Task: estimate the r²SCAN result for Ti5Ga2Si2 in Cmce.
Answer: unscreened plasma energy of free electrons 2.39 eV, least unscreened plasma energy over polarisations 1.45 eV, lowest plasmon 17.43 eV, sunlight absorbed by an opaque piece 46 %, daylight through a 10 nm film 23 % and width of hyperbolic range 0.00 eV

Task: estimate the HSE06 result for β-Ga2Se3.
Answer: calculated least direct gap 2.11 eV and calculated band gap with spin-orbit coupling 2.07 eV
When Ga2Se3 (Cc) is measured, the band gap is 1.98 eV (β, 300 K, electrical).